Calculations on BiCr4Se8 in R-3m, no. 166 with r2SCAN yield a magnetization M of 0.9 Bohr magnetons per atom.
With r2SCAN, we obtain for ZrTi2Sn in Cmcm, no. 63 a magnetization M of 0.0 Bohr magnetons per atom.
With r2SCAN, we obtain for Nb3VS6 in P6322 a magnetization M of 0.0 Bohr magnetons per atom.
Calculations on Eu5Rh2 in C2/c, no. 15 with r2SCAN yield a magnetization M of 5.2 Bohr magnetons per atom.
With r2SCAN, we obtain for La2AgSi in P21/m, no. 11 a magnetization M of 0.2 Bohr magnetons per atom.
Calculations on GdCu5 in F-43m, no. 216 with r2SCAN yield a magnetization M of 0.0 Bohr magnetons per atom.
With r2SCAN, we obtain for LaCeGeSi in Amm2, no. 38 a magnetization M of 0.3 Bohr magnetons per atom.
Calculations on Ti8AuSn2 in C2/m with r2SCAN yield a magnetization M of 0.0 Bohr magnetons per atom.
With r2SCAN+rVV10, we obtain for BaMn4Sb12 in Im-3, no. 204 a magnetization M of 0.0 Bohr magnetons per atom.
With r2SCAN+U, we obtain for BiMn3O8 in P4332, no. 212 a magnetization M of 0.7 Bohr magnetons per atom.
Calculations on Ti6ZnIn3 in P21/m, no. 11 with r2SCAN yield a magnetization M of 0.0 Bohr magnetons per atom.
With r2SCAN+rVV10, we obtain for HgNbI6 in C2/m a magnetization M of 0.0 Bohr magnetons per atom.